LiNb0.375Ta0.625O3 in R3c, rhombohedral, random substitutional alloy by HSE06 hybrid DFT => computed band gap with spin-orbit coupling 5.09 eV, computed least direct gap 5.15 eV, computed gap bowing 0.72 eV, bowing with spin-orbit coupling 0.57 eV
trigonal Cr2N (dichromium nitride) in P-31m, trigonal, (0001)-oriented surface, top layer N, then 2 Cr by r2SCAN meta-GGA => work function 5.09 eV [experiment: Cr2N (P-31m): work function 3.45 eV (film, ion-plasma coating, glow-discharge cleaned, contact potential difference)]
hexagonal lanthanum oxide in P-3m1, trigonal, hydrogen–aluminum complex (H_i–Al_La) by HSE06 hybrid DFT => binding energy (positive if they attract) (Al_La(0) + H_i(+1) → Al_La–H_i(+1)) 0.85 eV, binding energy (positive if they attract) (Al_La(0) + H_i(-1) → Al_La–H_i(-1)) 0.31 eV
4H-SiC in P63mc, S on C's site next to a vacancy of C by HSE06 hybrid DFT (remark: S_C–v_C(+4) may not be converged) => binding energy (positive if they attract) (S_C(+2) + v_C(+2) → S_C–v_C(+4)) -1.34 eV
orthorhombic HfO2 (hafnium oxide) in Pca21, orthorhombic, tantalum–scandium complex (Ta_Hf–Sc_Hf) by r2SCAN meta-GGA (remark: some electrons of Sc_Hf–Ta_Hf(-5) may be the host's own; Sc_Hf–Ta_Hf(-5) may not be converged; some electrons of Sc_Hf–Ta_Hf(-6) may be the host's own; Sc_Hf–Ta_Hf(-6) may not be converged) => transition level above valence band (-5/-6) 5.04 eV
BaMgInAl2 in Imm2, (001) surface, ending in In over MgAl by r2SCAN meta-GGA => work function 4.22 eV
orthorhombic AlInZnO4 in Cmcm, orthorhombic, substitutional nitrogen impurity at the oxygen site, 8g site at (0.24, 0.51, 0.25), under growth conditions most favorable to the defect by r²SCAN with HSE06 band edges => formation energy with Fermi level at valence band top (charge +1) 3.96 eV, formation energy with Fermi level at valence band top (charge 0) 3.11 eV, formation energy with Fermi level at valence band top (charge -1) 4.58 eV
monoclinic zirconia in P21/c, monoclinic, zirconium-vacancy-assisted migration of zirconium-site lanthanum, charge state -5 by r2SCAN meta-GGA => migration barrier (along [0 0 1]) 2.77 eV, top of the highest hop in which the guest moves 2.70 eV, upper bound on the migration barrier (within the (1 0 0) plane) 3.43 eV, upper bound on the migration barrier (in all three dimensions) 4.28 eV